According to ωB97M-V/SMD//B3LYP-D4 with no outer waters, the aqueous conversion of [Y(C2HO4)(H2O)6]²⁺ (square antiprismatic, singlet, ligand bound by 2 carboxyl O, protonated at carboxyl O) to [Y(C2HO4)(H2O)8]²⁺ (capped square antiprismatic, singlet, ligand bound by 1 carboxyl O, protonated at carboxyl O) (balanced by liquid water; ligand, in any protonation state: oxalate) (remark: not checked against measurements) has a standard Gibbs energy change at 25 °C of 25.6 kJ/mol.

At the ωB97M-V/SMD//B3LYP-D4 with no outer waters level, the aqueous conversion of [Hf(H2PO4)2(H2O)6]²⁺ (dodecahedral, singlet, ligand bound by 2 phosphoryl O, protonated at phosphoryl O ×4) to [Hf(H2PO4)2(H2O)5]²⁺ (square antiprismatic, singlet, ligand bound by 3 phosphoryl O, protonated at phosphoryl O ×4) (balanced by liquid water; ligand, in any protonation state: phosphate) (remark: not checked against measurements) shows a standard Gibbs energy change at 25 °C of 2.5 kJ/mol.

At the r2SCAN-D4/SMD//B3LYP-D4 with no outer waters level, the aqueous conversion of [Ti(C4H5O6)(OH)2(H2O)2]⁺ (distorted octahedral, singlet, ligand bound by 1 alcohol O and 1 alcohol OH, protonated at carboxyl O ×2 and coordinated alcohol O) to [Ti(C4H4O6)(OH)(H2O)3]⁺ (octahedral, singlet, ligand bound by 1 alcohol O and 1 carboxyl O, protonated at alcohol O and carboxyl O) (balanced by liquid water; ligand, in any protonation state: L-tartrate) (remark: not checked against measurements) shows a standard Gibbs energy change at 25 °C of -4.2 kJ/mol.

According to ωB97M-V/SMD//B3LYP-D4 with 12 explicit outer waters and a learned potential's vibrations, the aqueous conversion of [Fe(C4H4O6)(OH)(H2O)4]⁻ (octahedral, quintet, ligand bound by 1 carboxyl O, protonated at alcohol O ×2) to [Fe(C4H4O6)(OH)(H2O)2]⁻ (octahedral, quintet, ligand bound by 2 alcohol OH and 1 carboxyl O, protonated at coordinated alcohol O ×2) (balanced by liquid water; ligand, in any protonation state: L-tartrate) (remark: not checked against measurements; unsure by about 10 kJ/mol) has a standard Gibbs energy change at 25 °C of 9.0 kJ/mol.